## amorphous InGaZnO4, Ga atom (bonded to 4 O; 2.67 Å from the defect) at interstitial H (charge -1; as a hydroxyl; nearest metals Ga at 2.7 Å, In at 2.8 Å, In at 2.8 Å, Zn at 2.9 Å and In at 2.9 Å)
HSE06 on r²SCAN geometries results
remark: such values missed their lab check; a learned potential made the glass; it may ionize in a larger cell; metals trap two of the electrons, and in HSE06 such forms are almost never as stable as charge +1
nuclear quadrupole coupling constant C_Q of ⁷¹Ga: 19.3 MHz